1. wurtzite GaN (P6₃mc, #186), substitutional indium on the gallium site adjacent to a vacant gallium site (In_{Ga}–Vac_{Ga}), charge 0, spin 3/2, about Cs symmetry, nucleus: Ga with 4 N at 1.92 to 1.95 Å, 5.2 Å from the atom with the most spin, mean of 2 alike: PBEsol on HSE06 geometries (remark: the isotropic part lacks core polarization) isotropic hyperfine parameter a(⁶⁹Ga) -27.7 MHz, dipolar hyperfine coupling T(⁶⁹Ga) (A∥ = A_iso + 2T) 0.08 MHz